Computed values

* CdHgZnTe₃ (Imm2), (001) in-plane biaxial strain of -1.5%: DFT-PBEsol (remark: doubtful: the gap is so narrow that the bands may be inverted) electron band mass 0.03 mₑ
* WMo3S8 (Imm2), +5.4% shear strain between [100] and [001]: PBE+D3(BJ) (remark: doubtful) electron band mass 0.61 mₑ